First-principles data

When C<sub>6</sub>FI<sub>2</sub>N<sub>3</sub>O<sub>6</sub> (C2, no. 5) (P = 2 GPa) is calculated with HSE06+D3, the volumetric strain is -14.84 %.
When Fe<sub>4</sub>Co<sub>4</sub>PtNi (Amm2, no. 38) (P = 10 GPa) is calculated with LDA, the density of states within about 0.2 eV of the Fermi energy is 1.460 states/eV per atom, the spin polarization P close to the Fermi level is 9.75 % and the maximum local spin moment is 2.422 μB.
When CuGe<sub>4</sub> (P3<sub>1</sub>21, no. 152) is calculated with r2SCAN+rVV10, the E<sub>f</sub> is 0.3 eV atom⁻¹.
We ran MACE-MPA-0 (machine-learned potential) on Ga<sub>2</sub>AlN<sub>2</sub>P (Imm2, no. 44) and found that its frequency of the lowest Γ-point optical mode (negative values denote imaginary frequencies) is 114.0 1/cm.
We ran HSE06 on AlIn<sub>2</sub>N<sub>2</sub>P (P3m1, no. 156) (+1.12% shear, axes [11-20] and [1-100]) and found that its computed electronic band gap is 0.0 eV.
When AgCd<sub>2</sub>InSe<sub>4</sub> (I-42m, no. 121) is calculated with r2SCAN, the Hill-averaged shear modulus G<sub>H</sub> is 14.22 GPa, the isotropic Young's modulus in the Voigt–Reuss–Hill (VRH) scheme is 39.10 GPa, the C<sub>11</sub> is 63.13 GPa, the C<sub>12</sub> is 46.62 GPa and the C<sub>13</sub> is 46.45 GPa.
When Sc4Pt3In (R-3m) is calculated with HSE06, the computed electronic band gap is 0.0 eV.
When Mn<sub>6</sub>ZnSn (Pm, no. 6) (P = 8 GPa) is calculated with MACE-MPA-0 (machine-learned potential) (remark: doubtful), the cell volume per atom is 12 Å3/atom.
We ran HSE06 on Pb3Cd2Se5 (R-3m) and found that its crystallographic density D<sub>x</sub> is 7.736 g/cc, its average nearest-neighbor distance is 2.950 Å, its unit-cell parameter a is 4.227 Å, its unit-cell parameter c is 51.66 Å and its mean distance between the selenium site and the 6 closest atoms is 2.990 Å.
When SnGe14Si (P3m1) is calculated with PET-OMat-S (machine-learned potential), the compression modulus is 54 GPa.
We ran PET-OMat-S (machine-learned potential) on Ru<sub>5</sub>Pd<sub>2</sub>Si<sub>2</sub>Ge<sub>2</sub> (P3m1, no. 156) and found that its compression modulus is 179 GPa.
When TiSiC<sub>2</sub> (P6<sub>3</sub>mc, no. 186) is calculated with mBJ, the effective mass of electrons is 0.85 mₑ.
When AgHg<sub>2</sub>GaS<sub>4</sub> (I-42m, no. 121) is calculated with r2SCAN, the cell volume per atom is 24 Å3/atom.
We ran LDA on V2GaB (P63/mmc) and found that its cell volume per atom is 12 Å3/atom.
When Co<sub>3</sub>PdTe<sub>8</sub> (C2/m, no. 12) (uniaxially strained by -0.8% along [010]) is calculated with r2SCAN, the density of states within about 0.4 eV of the Fermi energy is 0.454 states/eV per atom, the strain energy is 0.360 meV/atom and the applied uniaxial stress (σ > 0 for tension) is -0.653 GPa.
When Li<sub>2</sub>HgSnS<sub>2</sub>Te<sub>2</sub> (Ama2, no. 40) is calculated with r2SCAN, the crystallographic density D<sub>x</sub> is 4.824 g/cc, the average nearest-neighbor distance is 2.549 Å, the unit-cell parameter a is 8.508 Å, the unit-cell parameter b is 8.667 Å and the unit-cell parameter c is 12.19 Å.